Calculated properties

1. β-Si3N4(0001) with 6.0 × 10¹⁴ cm⁻² OH and 6.0 × 10¹⁴ cm⁻² NH, reaction O-H* + butanal → O-(butanal·H)*, 1.50 nm² supercell, gas pressure 10 Pa: transition-state theory on ωB97M-V//r2SCAN+rVV10 (remark: r2SCAN+rVV10 missed its lab check on sticking probabilities; an unconfirmed saddle; the slab has a lower form; with estimated vibrations) Arrhenius activation energy of the reaction from the adsorbed state at 250 °C 0.97 eV, log10 of the surface reaction rate constant relative to the adsorbed state, k in s⁻¹, T = 250 °C 1.8, base-10 logarithm of the reverse rate coefficient in s⁻¹ at 250 °C 3.0, log10 of the gross forward rate per site in s⁻¹ at 250 °C, not corrected for the reverse reaction -4.0